Computed values

Compound	Symmetry	Case	Functional	Remark	Ionization energy [eV]
ZrGeO4 (zirconium germanate)	I4_1/amd, tetragonal	(110) facet, 4.7 Å film	r²SCAN+rVV10	-	8.0
IrSbP	P2_1/c, monoclinic	(010) facet, 6.2 Å film	PBEsol	-	5.0
Sr2CeO4 (distrontium cerate)	Pbam, orthorhombic	(010) facet, 5.1 Å film	r2SCAN	-	4.3
Cd2Cs2OSe2	C2/m, monoclinic	(010) facet, 6.5 Å film	HSE06	-	4.9
GaHgTeI	-	atomically thin sheet	LDA	doubtful	5.7
LaHCl2	R3m, rhombohedral	atomically thin sheet, 3 layers	rVV10	doubtful	7.7
PbMgSSe	P-6m2, hexagonal	(11-20) facet, 3.9 Å film	HSE06@PBE	-	5.9
ScYN2	I4_1/amd, tetragonal	(001) facet, 9.3 Å film	TASK	-	2.8
SnK2RbSb3	Cm, monoclinic	(010) facet, 4.3 Å film	PBEsol	-	3.1
MgSi2O5	Cmcm, orthorhombic	(001) facet, 4.8 Å film	HSE12s	-	8.5
ZnTa2O6 (zinc tantalate)	P4_2/mnm, tetragonal	(001) facet, 4.6 Å film	AM05	-	7.9
SnPbK2As2	P3m1, trigonal	(11-20) facet, 8.4 Å film	HISS+SOC	-	3.7
SrCaSi4	P-3m1	(11-20) surface, 3.9 Å film	HSE06	doubtful: this k-mesh is coarse for a metal	4.0
ZnCdMgSe3	P3m1, trigonal	(11-20) facet, 8.3 Å film	r2SCAN	-	6.1
Bi2MgBa2	Cmc2_1, orthorhombic	(100) facet, 9.9 Å film	HSE06	-	3.7
ordered In0.75Ga0.25P	I-42m, tetragonal	(100) facet, 11.5 Å film	r2SCAN	-	5.5
Al3GaN2P2	Cm, monoclinic	(010) facet, 5.2 Å film	HSE06	-	5.8
Na4GaI5	C2/m	(100) surface, 19.7 Å film	HISS	-	5.8
Al2Ga2NP3	R3m, rhombohedral	(11-20) facet, 9.2 Å film	HISS	-	6.0
Al3InAs3Sb	Cm, monoclinic	(010) facet, 4.2 Å film	r2SCAN	-	5.7
CuSrAs	P6_3/mmc, hexagonal	(11-20) facet, 8.4 Å film	WC	-	3.1
Al2GaAs3	Pmn2_1, orthorhombic	(010) facet, 12.1 Å film	mTASK	-	5.4
TaTiAlO6	P4_2nm, tetragonal	(100) facet, 9.2 Å film	PBEsol	-	7.9
HfTeH2	R3m, rhombohedral	(11-20) facet, 7.1 Å film	LDA	-	5.1
CdLiCsTe2	I-4m2, tetragonal	(100) facet, 11.5 Å film	mBEEF	-	4.8
SnZrS3Se	Cm, monoclinic	atomically thin sheet, 2 layers	r²SCAN-L	doubtful	6.4
AuScBaTe3	P2_1/m, monoclinic	(001) facet, 9.6 Å film	HSEsol	-	5.2
BiSb2GaTe6	P1, triclinic	atomically thin sheet, 1 layer	v2-sregTM	doubtful	5.3
Mg2Zn3S2Te3	R3m	(11-20) surface, 4.2 Å film	r2SCAN	-	6.0
GaAl4P3As2	Cm, monoclinic	(010) facet, 5.9 Å film	HSE06	-	5.9
CoCl3 (cobalt(III) chloride)	P-31m, trigonal	atomically thin sheet, 4 layers	MGGAC	-	7.8
PtSnTiSe6	P312, trigonal	atomically thin sheet, 1 layer	HISS+SOC	-	6.2